DFT results

PBEsol run on Sr4RuFeO8 (Cmmm, orthorhombic), neutral point defect O_i, 28-atom supercell, elemental reference states (remark: doubtful) finished: formation energy E_f = 0.56 eV
r2SCAN+rVV10 run on Ge8SSe3Te4 (Pm, monoclinic), point defect As_Te (site 4 of 4), sublattice concentration 1/8 finished: energy of substitution = 0.55 eV
AM05 run on wurtzite-derived zinc silicon nitride, point defect Ru_Zn, 25% Ru doping (remark: doubtful: the moment doesn't fit the electron count, so bands are partly filled on this k-mesh) finished: net magnetic moment of the simulation cell (spin only) = 1.748 μB, maximum site-projected spin moment = 1.209 μB
PBEsol run on MoRh4Pt4 (I4/mmm, tetragonal), neutral point defect V_Pt, 27-atom supercell, elemental reference states finished: formation energy E_f = 2.00 eV
PBEsol+D3 run on CaMgSn (P4/nmm), Bi substituting for Sn, 1 in 8 (remark: doubtful: it includes the strain energy of another functional's geometry) finished: energy of substitution = -0.05 eV
PET-OMat-S (machine-learned potential) run on La2AuGe (P21/m, monoclinic), neutral point defect Au_Ge, 32-atom supercell, elemental reference states finished: formation energy E_f = 0.12 eV
r2SCAN-L run on HfV2MoO6 (R3), Ta substituting for V (site 1 of 2), 1 in 8 (remark: doubtful) finished: calculated largest gap near E_F = 0.231 eV, calculated energy of the lowest unoccupied state relative to the highest occupied state = 0.000 eV
r2SCAN+rVV10 run on NiGeO3 (0001) surface (R-3, rhombohedral), film 9.1 angstroms in thickness finished: conduction band minimum below the vacuum level = 3.50 eV
HSE06+D3(BJ) run on Bi10Se3 (R-3m, rhombohedral), point defect Te_Se (3-fold site), sublattice concentration 1/12 finished: energy of substitution = 0.24 eV
HSE06 run on La3Al2I2 (P-1, triclinic), neutral point defect Al_I (next to 5 La), periodic cell with 28 atoms finished: DOS near E_F (about ±0.4 eV) = 0.531 states/eV per atom
HSE06 run on SrB2S4 (Cc, monoclinic), point defect Bi_S (site 2 of 4), sublattice concentration 1/24 finished: unit-cell parameter a = 6.631 angstrom, b-axis lattice constant = 15.23 angstrom, lattice parameter c = 6.187 angstrom, ⟨d⟩ from the doped site to its 2 NNs = 2.337 angstrom, ΔV_atom/V_atom = 3.744 %
MACE-MPA-0+D3(BJ) (machine-learned potential) run on K3Nb2BiO9 (P-3m1, trigonal), neutral point defect V_K (site 2 of 2), 30-atom supercell, elemental reference states finished: formation energy E_f = 4.68 eV
PET-OMat-S (machine-learned potential) run on InAlPSb (Cc) finished: wavenumber of the lowest-lying optical phonon at the Brillouin zone centre (negative if imaginary) = 58.65 cm⁻¹
HSE06 run on TiVAl2 (100) surface (I4/mmm, tetragonal), film 11.6 angstroms in thickness finished: calculated energy gap = 0.00 eV
r2SCAN+SOC run on Ag3Al5 (P2/m, monoclinic), neutral point defect V_Al (next to 5 Ag and 7 Al), Ag-rich case, periodic cell with 32 atoms (remark: doubtful: it includes the strain energy of another functional's geometry) finished: formation energy E_f = 0.79 eV
LDA run on Ti2VTa3Ge3 (Amm2, orthorhombic) (remark: doubtful: it includes the strain energy of another functional's geometry) finished: E_form = -0.44 eV per atom